Simulation summary

Compound; System; Method; Remark; q (E_VBM ≤ EF ≤ E_CBM, GaN) [e]
an N dangling bond (backed by three Ga) with O in place of the N near the interface of HfO2 on GaN(0001); 1.2 Å into the GaN from interface 2, the N face, (000-1), of GaN against HfO2; HISS; "one site in one model; shallow levels aren't counted"; 0.00
oxygen vacancy near the interface of (0001)-oriented GaN with Al2SiO5; GaN(000-1)/a-Al2SiO5, N face, interface 2, 4.8 Å into a-Al2SiO5, site coordinated by 3 Al; HISS; "one site in one model; shallow levels aren't counted; includes a wider rearrangement of the stack; a lower structure may be missing"; 2
V_N with Cl added near the fully strained Al0.25Ga0.75N/GaN(0001) interface; at a depth of 1.6 Å in GaN, measured from interface 1 between its Ga face (0001) and Al0.25Ga0.75N; HISS; "one site in one model; shallow levels aren't counted"; 2
O_N near the Si3N4/GaN polar-face interfaces; at a depth of 3.9 Å in GaN, measured from interface 1 between its Ga face (0001) and Si3N4; HISS; "one site in one model; shallow levels aren't counted"; 1